| Formula | System | Theory | Remark | Result |
|---|---|---|---|---|
| a-InGaZnO4 (6.9 OH/nm²) | band of the rock of CH3 bonded to Ga (the higher in wavenumber of 2 such; 2 modes per cell) at the reacting site before the step O-GaMe2* + H2O → O-GaMe(OH)* + CH4 (earlier: GaMe3 binds at O-H and loses Me as CH4), 1.2 nm² cell | rev-vdW-DF2 | such values missed their lab check in r2SCAN+rVV10; one small patch, and a learned potential made the glass | intensity-weighted centroid of the harmonic frequencies 739 cm⁻¹ |
| α-quartz SiO2(10-10) with 7.6 vicinal silanols per nm² | band of the O-H stretch of hydrogen-bonded OH bonded to Hf and Si (the lower in wavenumber of 2 such; one mode per cell) at the reacting site after the step O-H* + HfCl4 → O-HfCl3* + HCl, 1.3 nm² cell | GGA-PBEsol | such values missed their lab check in r2SCAN+rVV10; the product may have lower forms | harmonic frequency 3049 cm⁻¹ |
| β-Si3N4(0001) surface terminated with 6.0 NH2 and 6.0 NH per nm² | band of the twist of NH2 bonded to two Si (mixed with the Mo-N stretch of N bonded to Mo and Si; one mode per cell) at the reacting site after the step N-MoF5* + NH3 → N-MoF4(NH2)* + HF (earlier: MoF6 binds at N-H and loses F as HF; one surface proton had also moved), 1.5 nm² cell | GGA-PBEsol | such values missed their lab check in r2SCAN+rVV10; the product may have lower forms | harmonic frequency 1115 cm⁻¹ |